We ran ωB97M-V//ωB97X-D3(BJ) on the gas-phase dissociation AsMe2(OtBu)⁻ → AsMe2 + OtBu⁻ (remark: not checked against measurements; the ion is at best metastable) and found that its ΔE_diss(0 K) is 0.71 eV.
When the gas-phase dissociation GeCpCl3⁻ → GeCpCl2⁻ + Cl is calculated with ωB97M-V//ωB97X-D3(BJ) (remark: not checked against measurements), the ΔE_diss(0 K) is 1.90 eV.
When the gas-phase dissociation ZrCp(NMe2)⁺ (rearranged) → ZrCp + NMe2⁺ (rearranged) is calculated with ωB97M-V//ωB97X-D3(BJ) (remark: not checked against measurements; a ground state's spin is unsure), the ΔE_diss(0 K) is 4.40 eV.
When the gas-phase dissociation MnCp(CO)(N2)⁺ → Mn(CO)(N2)⁺ + Cp is calculated with ωB97M-V//ωB97X-D3(BJ) (remark: not checked against measurements; a ground state's spin is unsure), the ΔE_diss(0 K) is 3.49 eV.
When the gas-phase channel InH2(NiPr2)⁺ → InH2 + NiPr2⁺ (rearranged structure) is calculated with ωB97M-V//ωB97X-D3(BJ) (remark: not checked against measurements), the ΔE_diss(0 K) is 0.29 eV.
We ran ωB97M-V//ωB97X-D3(BJ) on the gas-phase dissociation Cu(acac)(thf)⁺ → Cu(acac) + THF⁺ (acac: acetylacetonato, thf: tetrahydrofuran) (remark: not checked against measurements) and found that its ΔE_diss(0 K) is 3.74 eV.
When the gas-phase dissociation SiH2(NMe2)2⁺ → SiH2(NMe2) + NMe2⁺ (rearranged) is calculated with ωB97M-V//ωB97X-D3(BJ) (remark: not checked against measurements), the ΔE_diss(0 K) is 2.06 eV.
We ran ωB97M-V//ωB97X-D3(BJ) on the gas-phase dissociation Zr(NCO)(NMe2)3⁻ → Zr(NCO)(NMe2)2 + NMe2⁻ (remark: not checked against measurements) and found that its ΔE_diss(0 K) is 3.43 eV.
We ran ωB97M-V//ωB97X-D3(BJ) on the gas-phase dissociation MgCpPh⁺ → MgCp + Ph⁺ (remark: not checked against measurements) and found that its ΔE_diss(0 K) is 3.56 eV.
When the gas-phase dissociation Rh(NMe2)3⁺ → Rh(NMe2)2 + NMe2⁺ (rearranged) is calculated with ωB97M-V//ωB97X-D3(BJ) (remark: not checked against measurements; a structure keeps a stray imaginary mode), the ΔE_diss(0 K) is 1.18 eV.
When the gas-phase dissociation Co(vtms)(CO)(NO)⁺ (rearranged) → Co(vtms)(CO)⁺ + NO (vtms: vinyltrimethylsilane) is calculated with ωB97M-V//ωB97X-D3(BJ) (remark: not checked against measurements; spin-contaminated), the ΔE_diss(0 K) is 0.82 eV.
When the gas-phase dissociation Co(CO)2(NO)(thf)⁻ (in loosely held pieces) → Co(CO)2(thf) + NO⁻ (thf: tetrahydrofuran) is calculated with ωB97M-V//ωB97X-D3(BJ) (remark: not checked against measurements; spin-contaminated), the ΔE_diss(0 K) is 2.74 eV.
When the gas-phase dissociation Ta(NMe2)⁺ → Ta + NMe2⁺ (rearranged) is calculated with ωB97M-V//ωB97X-D3(BJ) (remark: not checked against measurements; a ground state's spin is unsure; an atom's spin-orbit lowering may be too small), the ΔE_diss(0 K) is 2.50 eV.
We ran ωB97M-V//ωB97X-D3(BJ) on the gas-phase dissociation Ag(dmae)⁺ → Ag + dmae⁺ (rearranged) (dmae: 2-dimethylaminoethoxo) (remark: not checked against measurements; the ion is at best metastable) and found that its ΔE_diss(0 K) is -0.18 eV.
When the gas-phase dissociation PdF(acac)⁺ → Pd(acac)⁺ + F (acac: acetylacetonato) is calculated with ωB97M-V//ωB97X-D3(BJ) (remark: not checked against measurements), the ΔE_diss(0 K) is 2.38 eV.
When the gas-phase dissociation Ti(MeCp)H3⁻ → TiH3⁻ + MeCp is calculated with ωB97M-V//ωB97X-D3(BJ) (remark: not checked against measurements; unsure, as CCSD(T) disagrees), the ΔE_diss(0 K) is 3.78 eV.
We ran ωB97M-V//ωB97X-D3(BJ) on the gas-phase dissociation W(CO)4(NMe3)⁻ → W(CO)3(NMe3)⁻ + CO (remark: not checked against measurements) and found that its ΔE_diss(0 K) is 2.10 eV.
When the gas-phase dissociation Pt(CO)3(SMe2)⁺ → Pt(CO)2(SMe2)⁺ + CO is calculated with ωB97M-V//ωB97X-D3(BJ) (remark: not checked against measurements), the ΔE_diss(0 K) is 0.60 eV.
We ran ωB97M-V//ωB97X-D3(BJ) on the gas-phase dissociation LaH(iPr)2⁺ → LaH(iPr)⁺ + iPr (remark: not checked against measurements) and found that its ΔE_diss(0 K) is 1.01 eV.
When the gas-phase dissociation Ga(OH)(Me-amd)2⁺ → Ga(OH)(Me-amd) + Me-amd⁺ (rearranged) (Me-amd: N,N'-dimethylacetamidinato) is calculated with ωB97M-V//ωB97X-D3(BJ) (remark: not checked against measurements), the ΔE_diss(0 K) is 4.88 eV.
When the gas-phase dissociation Cu(nacnac)(PF3)⁻ → Cu(PF3)⁻ + nacnac (nacnac: N,N'-dimethyl-2,4-pentanediiminato) is calculated with ωB97M-V//ωB97X-D3(BJ) (remark: not checked against measurements), the ΔE_diss(0 K) is 3.18 eV.
We ran ωB97M-V//ωB97X-D3(BJ) on the gas-phase dissociation CoCp(CO)(thf)⁺ → CoCp(CO)⁺ + THF (thf: tetrahydrofuran) (remark: not checked against measurements; a ground state's spin is unsure) and found that its ΔE_diss(0 K) is 1.92 eV.
We ran ωB97M-V//ωB97X-D3(BJ) on the gas-phase dissociation YCl3(PMe3)⁺ → YCl2(PMe3) + Cl⁺ (remark: not checked against measurements) and found that its ΔE_diss(0 K) is 10.16 eV.
We ran ωB97M-V//ωB97X-D3(BJ) on the gas-phase dissociation CoFCl(tmeda)⁺ → CoF(tmeda) + Cl⁺ (tmeda: tetramethylethylenediamine) (remark: not checked against measurements) and found that its ΔE_diss(0 K) is 9.84 eV.